Simulation summary

| Crystal | Symmetry | Theory | Assured HSE06 hole DOS effective mass [mₑ] |
|---|---|---|---|
| Ba6CdSn3Nb2O18 | P-3m1 | HSE06 hybrid DFT | 6.12 |